4H-SiC in #186, point defect O_C, 4H, hexagonal carbon site, +2 charge state, electron-phonon scattering neglected, isotropic average by r2SCAN + T-matrix and Boltzmann transport (remark: this method missed its lab check on dopants that give free carriers; the defect's scattering is probably a little low) => critical defect density n_c for a 10% loss of lattice thermal conductivity (LTC) at room temperature 6.8e+18 per cm³, critical defect density n_c for a 50% loss of lattice thermal conductivity (LTC) at room temperature 1.5e+20 per cm³
a-InGaZnO (In:Ga:Zn = 3:1:1), O atom (bonded to 3 In and 1 Zn at 1.95 to 2.47 Å), quenched, defect-free, sample ID 1 by HSE06 on r2SCAN geometries (remark: such values missed their lab check; a learned potential made the glass) => NQCC C_Q for ¹⁷O 2.45 MHz
Ga substituting for Te in free-standing monolayer GaTe by HSE (remark: such values missed their lab check) => donor level (+/0) above E_v 0.27 eV, donor level (+/0) below E_c 1.91 eV, position of the +1/0 defect transition level relative to E_vac -5.46 eV, acceptor level (0/−) above E_v 1.04 eV, acceptor level (0/−) below E_c 1.14 eV, position of the 0/-1 defect transition level relative to E_vac -4.69 eV
clean W(110), reaction HfCp(NMe2)3 → C11H22HfN3* + H* (by C-H scission; HfCp(NMe2)3 = (cyclopentadienyl)tris(dimethylamido)hafnium) at a full inhibitor layer of ethanol (bound by EtOH → C2H5O* + ½ H2; 6.7 per nm²), 1.48 nm² surface unit cell, gas-phase pressure of 10 Pa by transition-state theory on r2SCAN+rVV10 (remark: not checked against measurements; a product has no bond to the surface, and might desorb; an unconfirmed saddle; assumes that the H is carried off; with estimated vibrations) => base-10 logarithm of the per-site net rate in s⁻¹ at 150 °C, assuming no competing reactions -26.4, base-10 logarithm of the per-site net rate in s⁻¹ at 250 °C, assuming no competing reactions -22.7, base-10 logarithm of the per-site net rate in s⁻¹ at 350 °C, assuming no competing reactions -20.2
amorphous SiO2 with 2.1 OSiMe3 and 2.1 OH per nm² by HSE06//r2SCAN+rVV10 (remark: one small patch, and a learned potential made the glass; the surface is metastable, as it has a lower form; a thin slab's edges, which may be those of its other face) => valence-band maximum (VBM) referenced to the vacuum level -7.66 eV
Ge-Ge bond-breaking attack of HF2⁻(aq) on the Ge(GeH3)(OH)2-GeH3 cluster model of germanium, 3 additional explicit water molecules, 1 M etchant, associative mechanism by ωB97M-V/C-PCM//B3LYP-D4 (remark: this method missed its lab check; the change with temperature is unreliable; a lower path may exist; ωB97M-V's barriers for Ge and SiGe are far above those from measured etch rates) => log10 of the Eyring rate constant per bond (s⁻¹) at 80 °C and 1 M etchant -7.6
alpha-Al2O3 in #167, point defect v_Al, charge -1, spin 1, about C1 symmetry, nucleus: O with 4 Al at 1.85 to 2.08 Å, 2.3 Å from the atom with the most spin, mean of 2 alike by HSE => ¹⁷O principal hyperfine coupling constant (smallest in magnitude) -4.85 MHz, intermediate-magnitude principal value of the ¹⁷O hyperfine tensor -4.95 MHz, largest-magnitude principal value of the ¹⁷O hyperfine tensor -38.2 MHz, core-polarization contribution to the ¹⁷O isotropic hyperfine coupling constant 9.03 MHz
Si(111) covered by 1 ML Cl (one per top Si atom), etch step H(g) → H (on its neighbour Si), with none of the surface's bonds parted (the first reaction of H• near the Si-Si back bond of (*Si)3SiCl), in-plane supercell area: 1.15 nm2 by transition-state theory on rev-vdW-DF2//r2SCAN+rVV10 (remark: r2SCAN+rVV10 missed its lab check on barriers; another bond may react more easily; semilocal DFT tends to lower or remove radicals' barriers; the saddle may be that of another motion) => log10 of the rate per vacant site in s⁻¹ for barrier crossing from the gas phase, 1 Torr and 25 °C 2.7, log10 of the rate per vacant site in s⁻¹ for barrier crossing from the gas phase, 1 Torr and 250 °C 3.7, log10 of the rate per vacant site in s⁻¹ for barrier crossing from the gas phase, 1 Torr and 600 °C 4.3
amorphous In-Ga-Zn oxide (In:Ga:Zn = 4:1:1), O atom (bonded to 1 In, 1 Ga and 1 Zn; 3.30 Å from the defect) at interstitial H (charge +1; as a hydroxyl; nearest metals In at 2.7 Å, Ga at 2.7 Å, In at 2.7 Å, In at 2.8 Å and In at 2.9 Å) by r²SCAN (remark: not checked against measurements; a learned potential made the glass; without the cell's charged background, about 0.2 eV higher per unit of positive charge; with the core hole its sign may differ) => O 1s binding energy shift without final-state effects, relative to the O average in the defect-free film 0.09 eV, change in the atom's initial-state O 1s binding energy on introducing the defect 0.10 eV
perovskite SrTiO3 with 1 Ti replaced by Zr in a supercell of 4 formula units, biaxially strained (110) film, ε = -2%, space group P1, pseudo-cubic frame with a ≤ b by DFT-LDA (remark: not checked against measurements; for one orientation of the dopants; the cell is polar, so this may be a frozen ferroelectric's response; omits the quantum motion that keeps real SrTiO3 non-polar; includes local shifts around the defects) => point-charge polarization with formal ionic charges 7.2 μC cm⁻²
clean Ru(0001), O atom (bonded to C, and to Ru of the surface) of intact adsorbed acetic acid, θ = 0.99 nm⁻² by r2SCAN+rVV10 => interatomic distance between bonded O and C atoms 1.24 Å, length of the O-Ru bond to the substrate 2.15 Å, height along the surface normal, measured from the adsorbate-free slab's topmost heavy atom 2.2 Å
LuRu in Pm-3m by RPBE (remark: not checked against measurements) => electron-phonon coupling parameter 0.412, λ_tr 0.408, Allen-Dynes logarithmic average phonon frequency 12.4 meV
amorphous InGaZnO4 generated with a cooling rate of 3 K/ps, In atom (bonded to 6 O; 3.19 Å from the defect) at interstitial H (charge -1; as H on metal; nearest metals Ga at 1.6 Å, Zn at 1.8 Å, Zn at 2.5 Å, Ga at 2.6 Å and Zn at 2.7 Å) by HSE06 on r2SCAN geometries (remark: such values missed their lab check, which had only other elements; a learned potential made the glass; usually not the lowest form at this charge) => ¹¹⁵In NQCC (C_Q) 315 MHz
otherwise clean Si(001)-2×1 with rebonded SB steps, reaction H* + H* → H2(g) (recombinative desorption) at two neighbouring rebonded atoms at a step's foot (Ge-H and Ge-H), 4.73 nm² cell by transition-state theory on rev-vdW-DF2//r2SCAN+rVV10 (remark: r2SCAN+rVV10 missed its lab check on barriers; a structure isn't fully relaxed; the steps were kept buckled, though a level form with spins is lower in some methods) => decadic logarithm of the kinetic constant for passing over the barrier, k in s⁻¹, at 400 °C 4.1, decadic logarithm of the kinetic constant for passing over the barrier, k in s⁻¹, at 600 °C 6.2, decadic logarithm of the kinetic constant for passing over the barrier, k in s⁻¹, at 800 °C 7.5, decadic logarithm of the kinetic constant for passing over the barrier, k in s⁻¹, at 1000 °C 8.5
BP in #216, 1/2[1-10](111) slip, slip between the widely spaced atomic planes (shuffle) by HSE06 on r2SCAN geometries (remark: not checked against measurements) => unstable stacking fault energy γ_usf with relaxation only normal to the slip plane 3944 mJ/m²
Ta2AlC in #194, Co diffusing by the vacancy mechanism, Al-site substitutional–vacancy pair, vacancy also on the Al site by r²SCAN (remark: this method missed its lab check; a lower path may be missing; diffusion in real samples may be far faster) => activation energy of diffusion with equilibrium vacancies, referenced to bulk Al 3.94 eV
wurtzite ZnO, v_Zn–Sn_Zn pair, charge +2, spin 1, about Cs symmetry, nucleus: O with 3 Zn at 2.00 to 2.02 Å, with the most spin, mean of 2 alike by PBEsol on HSE06 geometries => a_iso(¹⁷O) -8.67 MHz, ¹⁷O dipolar hyperfine coupling T (A∥ = a_iso + 2T) -28.6 MHz, ¹⁷O quadrupole coupling constant -3.15 MHz, local spin population from Voronoi analysis 0.434 electrons
gas-phase dissociative attachment (e + CoF2(NH2) → NH2 + CoF2⁻) by B2GP-PLYP-D3(BJ)//ωB97X-D3(BJ) (remark: not checked against measurements; spin-contaminated) => thermochemical reaction threshold ΔE(0 K) -0.28 eV
a-InGaZnO (In:Ga:Zn = 1:3:2), O atom (bonded to 1 In and 2 Zn; 2.91 Å from the defect) at interstitial H (charge -1; as H on metal; nearest metals Zn at 1.7 Å, Zn at 2.1 Å, Ga at 2.5 Å, In at 3.2 Å and Zn at 3.4 Å) by r²SCAN (remark: not checked against measurements; a learned potential made the glass; usually not the lowest form at this charge; without the cell's charged background, about 0.2 eV higher per unit of positive charge; with the core hole its sign may differ) => O 1s binding energy shift without final-state effects, relative to the O average in the defect-free film -0.60 eV, change in the atom's initial-state O 1s binding energy on introducing the defect -0.23 eV
amorphous HfO2 with 6.7 OH per 100 Å² of surface, reaction [C6H5N]H* + Hf(NEtMe)4 → [C6H5N]Hf(NEtMe)3* + HNEtMe (Hf(NEtMe)4 = tetrakis(ethylmethylamido)hafnium) at a full inhibitor layer of aniline (bound by aniline + OH* → C6H6N* + H2O; 4.2 per nm²), 1.19 nm² surface unit cell, gas-phase pressure of 10 Pa by transition-state theory on r2SCAN+rVV10 (remark: not checked against measurements; a higher saddle may lie on the way; an unconfirmed saddle; crowded by its periodic images; one patch of a glass that a learned potential made; with estimated vibrations) => lg(A/s⁻¹) for the forward reaction of the adsorbed reactant, T = 250 °C 9.4, log10 of the first-order rate constant for reaction of the adsorbed species, in s⁻¹, at 250 °C -12.3
β-Si3N4, point defect Zr_Si, total magnetic moment 0 μB for q = 0 and 1 μB for q = -1 by r2SCAN + one-dimensional multiphonon theory with HSE06 coupling (remark: such values missed their lab check badly, and real capture can be far faster) => direct multiphonon electron capture cross-section at room temperature, charge state 0 1.1e-14 cm²
aqueous conversion of [Fe(NH3)4(H2O)2]²⁺ (octahedral, quintet) to [Fe(NH3)4(H2O)2]²⁺ (octahedral, singlet) by LC-ωPBE-D3(BJ)/SMD//B3LYP-D4 with no outer waters (remark: not checked against measurements; a species may have a lower form) => standard ΔG at 25 °C 82.5 kJ mol⁻¹
gaseous SiHBrI2, name: bromodiiodosilane by B2GP-PLYP-D3(BJ)//ωB97X-D3(BJ) (remark: not checked against measurements) => first adiabatic ionization energy (cation relaxes to a rearranged structure) 9.24 eV, vertical first electron affinity 0.09 eV, electron affinity (adiabatic) 1.32 eV, VDE (anion) 2.56 eV
ZrN in #225, Pt solute, Δμ_i ≤ 0 and vacancy E_f ≥ 0 as the only bounds on the rich limits, no limits from other compounds by PBEsol on r2SCAN geometries (remark: not checked against measurements) => equilibrium E_a for interstitial diffusion from the ground-state site, Zr-rich 7.76 eV, equilibrium E_a for interstitial diffusion from the ground-state site, N-rich 7.95 eV